Calculated properties

Q: What does RPBE give for substitutional Ag on Si sites at the (110) twin boundary of MnP-type NiSi (0.68 nm² per solute atom) (remark: not checked against measurements)?
A: The solute segregation energy to the energetically preferred site from a substitutional site in bulk NiSi (negative if bound) is -0.49 eV.